First-principles data

An O atom (bonded to 2 Ga and 1 Zn; 3.65 Å from the defect) at an O vacancy (charge +2; the missing O was bonded to 2 Ga and 1 Zn; nearest metals Zn at 1.9 Å, Ga at 2.1 Å, Ga at 2.7 Å, In at 3.6 Å and Ga at 3.8 Å) in InGaZnO4 in the amorphous state was studied in r2SCAN meta-GGA (remark: not checked against measurements; a learned potential made the glass; includes a lasting rearrangement of the glass; without the cell's charged background, about 0.2 eV higher per unit of positive charge; with the core hole its sign may differ), where its initial-state O 1s binding-energy shift (relative to its element's mean in the defect-free film) equals 0.23 eV and its initial-state O 1s binding-energy shift (relative to the same atom without the defect) equals -0.07 eV.